Calculated properties

* amorphous InGaZnO4 quenched at 3 K/ps, Ga atom (bonded to 4 O; 3.72 Å from the defect) at an O vacancy (charge +2; the missing O was bonded to 3 In; nearest metals In at 2.2 Å, In at 2.3 Å, In at 2.4 Å, Zn at 2.8 Å and Ga at 3.4 Å): r2SCAN (remark: not checked against measurements; a learned potential made the glass; includes a lasting rearrangement of the glass; without the cell's charged background, about 0.2 eV higher per unit of positive charge; with the core hole its sign may differ) initial-state Ga 1s binding-energy shift (relative to its element's mean in the defect-free film) 0.32 eV, initial-state Ga 1s binding-energy shift (relative to the same atom without the defect) 0.07 eV
* a-InGaZnO (In:Ga:Zn = 1:2:1), Ga atom (with a share of the trapped electrons; neighbours O at 2.02, 2.06 and 2.12 Å; nearest metal Ga at 2.85 Å; 3.99 Å from the defect) at interstitial H (charge -1; as a hydroxyl; nearest metals Zn at 2.4 Å, Ga at 2.5 Å, Zn at 2.6 Å, Ga at 2.7 Å and Zn at 2.7 Å): r2SCAN (remark: not checked against measurements; a learned potential made the glass; it may ionize in a larger cell; metals trap two of the electrons, and in HSE06 such forms are almost never as stable as charge +1; without the cell's charged background, about 0.2 eV higher per unit of positive charge; with the core hole its sign may differ) initial-state Ga 1s binding-energy shift (relative to its element's mean in the defect-free film) -0.32 eV, initial-state Ga 1s binding-energy shift (relative to the same atom without the defect) -0.75 eV
* glassy Ga2O3, Ga atom (bonded to 4 O; 3.74 Å from the defect) at interstitial H (charge +1; as a hydroxyl; nearest metals Ga at 2.4 Å, Ga at 2.5 Å, Ga at 2.7 Å, Ga at 3.1 Å and Ga at 3.3 Å): r2SCAN (remark: not checked against measurements; a learned potential made the glass; includes a lasting rearrangement of the glass; without the cell's charged background, about 0.2 eV higher per unit of positive charge; with the core hole its sign may differ) initial-state Ga 1s binding-energy shift (relative to its element's mean in the defect-free film) -0.06 eV, initial-state Ga 1s binding-energy shift (relative to the same atom without the defect) 0.04 eV
* a-InGaZnO (In:Ga:Zn = 3:1:1), Ga atom (bonded to 4 O; 3.96 Å from the defect) at interstitial H (charge -1; as H on metal; nearest metals Zn at 1.7 Å, In at 1.9 Å, Zn at 2.5 Å, Ga at 3.0 Å and In at 3.1 Å): r2SCAN (remark: not checked against measurements; a learned potential made the glass; usually not the lowest form at this charge; without the cell's charged background, about 0.2 eV higher per unit of positive charge; with the core hole its sign may differ) initial-state Ga 1s binding-energy shift (relative to its element's mean in the defect-free film) 0.03 eV, initial-state Ga 1s binding-energy shift (relative to the same atom without the defect) 0.06 eV
* a-InGaZnO (In:Ga:Zn = 3:1:2), Ga atom (bonded to 4 O; 3.25 Å from the defect) at an O vacancy (charge 0; the missing O was bonded to 2 In and 2 Zn; nearest metals Zn at 1.7 Å, In at 2.0 Å, Zn at 2.3 Å, In at 2.5 Å and In at 3.2 Å): r2SCAN (remark: not checked against measurements; a learned potential made the glass; it may ionize in a larger cell; with the core hole its sign may differ) initial-state Ga 1s binding-energy shift (relative to its element's mean in the defect-free film) 0.12 eV, initial-state Ga 1s binding-energy shift (relative to the same atom without the defect) 0.15 eV
* amorphous In-Ga-Zn oxide (In:Ga:Zn = 2:2:1), Ga atom (neighbours O at 1.82, 1.83, 1.85 and 1.96 Å; nearest metal Zn at 2.89 Å; 2.39 Å from the defect) at interstitial H (charge +1; as a hydroxyl; nearest metals Ga at 2.4 Å, Ga at 2.4 Å, In at 2.9 Å, In at 3.1 Å and Ga at 3.1 Å): r2SCAN (remark: not checked against measurements; a learned potential made the glass; without the cell's charged background, about 0.2 eV higher per unit of positive charge; with the core hole its sign may differ) initial-state Ga 1s binding-energy shift (relative to its element's mean in the defect-free film) 0.09 eV, initial-state Ga 1s binding-energy shift (relative to the same atom without the defect) 0.53 eV
* amorphous ternary oxide containing indium and gallium in a mole ratio of 1 to 1, Ga atom (bonded to 4 O; 3.73 Å from the defect) at interstitial H (charge -1; as H on metal; nearest metals Ga at 1.6 Å, In at 1.8 Å, Ga at 3.3 Å, In at 3.3 Å and In at 3.5 Å): r2SCAN (remark: not checked against measurements; a learned potential made the glass; usually not the lowest form at this charge; includes a lasting rearrangement of the glass; without the cell's charged background, about 0.2 eV higher per unit of positive charge; with the core hole its sign may differ) initial-state Ga 1s binding-energy shift (relative to its element's mean in the defect-free film) -0.44 eV, initial-state Ga 1s binding-energy shift (relative to the same atom without the defect) -0.11 eV
* a-InGaZnO (In:Ga:Zn = 1:4:1), Ga atom (bonded to 4 O; 3.65 Å from the defect) at an O vacancy holding one H (charge -1; as H on metal; the missing O was bonded to 1 In and 2 Ga; nearest metals Ga at 1.7 Å, In at 1.8 Å, Ga at 2.3 Å, Ga at 3.2 Å and Ga at 3.3 Å): r2SCAN (remark: not checked against measurements; a learned potential made the glass; metals trap two of the electrons, and in HSE06 such forms are almost never as stable as charge +1; without the cell's charged background, about 0.2 eV higher per unit of positive charge; with the core hole its sign may differ) initial-state Ga 1s binding-energy shift (relative to its element's mean in the defect-free film) -0.39 eV, initial-state Ga 1s binding-energy shift (relative to the same atom without the defect) -0.08 eV
* amorphous ternary oxide containing gallium and zinc in a mole ratio of 2 to 1, Ga atom (bonded to 4 O; 3.80 Å from the defect) at an O vacancy holding one H (charge -1; as H on metal; the missing O was bonded to 2 Ga and 1 Zn; nearest metals Ga at 1.4 Å, Zn at 1.5 Å, Ga at 2.1 Å, Zn at 3.1 Å and Ga at 3.3 Å): r2SCAN (remark: not checked against measurements; a learned potential made the glass; metals trap two of the electrons, and in HSE06 such forms are almost never as stable as charge +1; without the cell's charged background, about 0.2 eV higher per unit of positive charge; with the core hole its sign may differ) initial-state Ga 1s binding-energy shift (relative to its element's mean in the defect-free film) -0.30 eV, initial-state Ga 1s binding-energy shift (relative to the same atom without the defect) -0.03 eV
* a-InGaZnO (In:Ga:Zn = 2:1:2), Ga atom (bonded to 5 O; 2.33 Å from the defect) at interstitial H (charge -1; as a hydroxyl; nearest metals Ga at 2.3 Å, In at 2.4 Å, In at 2.6 Å, Zn at 2.7 Å and In at 2.9 Å): r2SCAN (remark: not checked against measurements; a learned potential made the glass; metals trap two of the electrons, and in HSE06 such forms are almost never as stable as charge +1; without the cell's charged background, about 0.2 eV higher per unit of positive charge; with the core hole its sign may differ) initial-state Ga 1s binding-energy shift (relative to its element's mean in the defect-free film) 0.10 eV, initial-state Ga 1s binding-energy shift (relative to the same atom without the defect) 0.25 eV
* a-InGaZnO (In:Ga:Zn = 1:3:2), Ga atom (bonded to 4 O; to 5 O without the defect; 2.34 Å from the defect) at an O vacancy holding one H (charge +1; as H on metal; the missing O was bonded to 1 In and 3 Ga; nearest metals Ga at 1.6 Å, Ga at 2.3 Å, In at 2.4 Å, Ga at 2.5 Å and Ga at 3.1 Å): r2SCAN (remark: not checked against measurements; a learned potential made the glass; without the cell's charged background, about 0.2 eV higher per unit of positive charge; with the core hole its sign may differ) initial-state Ga 1s binding-energy shift (relative to its element's mean in the defect-free film) 0.41 eV, initial-state Ga 1s binding-energy shift (relative to the same atom without the defect) 0.21 eV
* amorphous ternary oxide containing indium and gallium in a mole ratio of 1 to 5, Ga atom (bonded to 4 O; 3.55 Å from the defect) at an O vacancy (charge +2; the missing O was bonded to 3 Ga; nearest metals Ga at 2.1 Å, Ga at 2.6 Å, Ga at 2.7 Å, Ga at 3.1 Å and Ga at 3.4 Å): r2SCAN (remark: not checked against measurements; a learned potential made the glass; includes a lasting rearrangement of the glass; without the cell's charged background, about 0.2 eV higher per unit of positive charge; with the core hole its sign may differ) initial-state Ga 1s binding-energy shift (relative to its element's mean in the defect-free film) 0.06 eV, initial-state Ga 1s binding-energy shift (relative to the same atom without the defect) -0.06 eV
* amorphous In-Ga-Zn oxide (In:Ga:Zn = 1:3:6), Ga atom (bonded to 4 O; 3.82 Å from the defect) at interstitial H (charge +1; as a hydroxyl; nearest metals Zn at 2.4 Å, Zn at 2.5 Å, Zn at 2.5 Å, Zn at 2.6 Å and Ga at 2.8 Å): r2SCAN (remark: not checked against measurements; a learned potential made the glass; without the cell's charged background, about 0.2 eV higher per unit of positive charge; with the core hole its sign may differ) initial-state Ga 1s binding-energy shift (relative to its element's mean in the defect-free film) 0.00 eV, initial-state Ga 1s binding-energy shift (relative to the same atom without the defect) 0.03 eV
* a-InGaZnO (In:Ga:Zn = 1:1:2), Ga atom (bonded to 5 O; 3.63 Å from the defect) at interstitial H (charge -1; as a hydroxyl; nearest metals Zn at 2.5 Å, In at 2.6 Å, Zn at 2.6 Å, Zn at 2.9 Å and Zn at 3.0 Å): r2SCAN (remark: not checked against measurements; a learned potential made the glass; it may ionize in a larger cell; metals trap two of the electrons, and in HSE06 such forms are almost never as stable as charge +1; includes a lasting rearrangement of the glass; without the cell's charged background, about 0.2 eV higher per unit of positive charge; with the core hole its sign may differ) initial-state Ga 1s binding-energy shift (relative to its element's mean in the defect-free film) -0.34 eV, initial-state Ga 1s binding-energy shift (relative to the same atom without the defect) 0.00 eV
* a-InGaZnO (In:Ga:Zn = 2:1:1), Ga atom (bonded to 5 O; 2.35 Å from the defect) at interstitial H (charge -1; as a hydroxyl; nearest metals Zn at 2.1 Å, Zn at 2.3 Å, Ga at 2.3 Å, In at 2.7 Å and In at 3.0 Å): r2SCAN (remark: not checked against measurements; a learned potential made the glass; it may ionize in a larger cell; metals trap two of the electrons, and in HSE06 such forms are almost never as stable as charge +1; without the cell's charged background, about 0.2 eV higher per unit of positive charge; with the core hole its sign may differ) initial-state Ga 1s binding-energy shift (relative to its element's mean in the defect-free film) -0.16 eV, initial-state Ga 1s binding-energy shift (relative to the same atom without the defect) 0.00 eV
* a-InGaZnO (In:Ga:Zn = 4:2:3), Ga atom (bonded to 5 O; 3.56 Å from the defect) at an O vacancy holding two H (charge 0; as two H on metals; the missing O was bonded to 4 In; nearest metals In at 2.1 Å, In at 2.2 Å, In at 2.6 Å, In at 2.6 Å and In at 3.3 Å): r2SCAN (remark: not checked against measurements; a learned potential made the glass; with the core hole its sign may differ) initial-state Ga 1s binding-energy shift (relative to its element's mean in the defect-free film) -0.27 eV, initial-state Ga 1s binding-energy shift (relative to the same atom without the defect) -0.23 eV